First-principles data

SrAs [Immm], neutral As vacancy, supercell size: 32 atoms, chemical potential limit: Sr-rich by MACE-MPA-0 (machine-learned potential) → formation energy E_f -0.34 eV
Sc7P3 [P6_3mc], neutral native Sc interstitial, supercell size: 40 atoms, chemical potential limit: Sc-rich by r2SCAN → formation energy E_f 3.63 eV
InHgTlCl6 [P312], neutral H in an interstitial position, vs. pure elements, 27 atoms/cell by r2SCAN → formation energy E_f 1.41 eV
Al9Fe2Ba [P6/mmm], neutral B in an interstitial position, vs. pure elements, 24 atoms/cell by revTPSS (remark: doubtful: it includes the strain energy of another functional's geometry) → formation energy E_f 0.96 eV